{"compound": "HfNi3Zn9", "space_group": "No. 12", "method": "DFT-r2SCAN", "imaginary part of the dielectric constant due to interband transitions at 0.5 eV": 142, "imaginary part of the dielectric constant due to interband transitions at 0.75 eV": 84, "imaginary part of the dielectric constant due to interband transitions at 1 eV": 42, "imaginary part of the dielectric constant due to interband transitions at 1.25 eV": 25, "imaginary part of the dielectric constant due to interband transitions at 1.5 eV": 20, "imaginary part of the dielectric constant due to interband transitions at 2 eV": 17}
{"compound": "Al6Zn", "space_group": "No. 63", "method": "DFT-r2SCAN", "imaginary part of the dielectric constant due to interband transitions at 0.5 eV": 318, "imaginary part of the dielectric constant due to interband transitions at 0.75 eV": 193, "imaginary part of the dielectric constant due to interband transitions at 1 eV": 116, "imaginary part of the dielectric constant due to interband transitions at 1.25 eV": 69, "imaginary part of the dielectric constant due to interband transitions at 1.5 eV": 48, "imaginary part of the dielectric constant due to interband transitions at 2 eV": 21}